{"compound": "Mn3Sn2S2", "space_group": "R-3m", "system": "neutral Mn vacancy, 28-atom cell, from the pure elements", "method": "DFT-LDA", "remark": "doubtful: it includes the strain energy of another functional's geometry", "formation enthalpy [eV]": 1.2}
{"compound": "monoclinic ZrSe2", "space_group": "C2/m", "method": "r2SCAN meta-GGA", "electronic density of states near the Fermi level (within about 0.4 eV) [states/eV per atom]": 0.237, "G_VRH [GPa]": 33.38, "Young's modulus E in the Hill approximation [GPa]": 84.84, "VRH Poisson's ratio": 0.271, "polycrystalline longitudinal elastic wave velocity vl [km/s]": 4.104, "transverse sound velocity vt of the polycrystalline aggregate [km/s]": 2.300}